Computed values

r2SCAN+rVV10 predicts that H-passivated Ge(100)-(2×1), one H per dimer atom, with 12.5 O per nm² adsorbed (1.28 nm^2 surface supercell) (remark: a rebuilt layer, which a real surface needn't reach; this method missed its lab check on level shifts) has a highest occupied state of the slab's upper half relative to the vacuum level of -6.59 eV and a lowest empty level of the top half of the slab, measured from vacuum of -5.30 eV.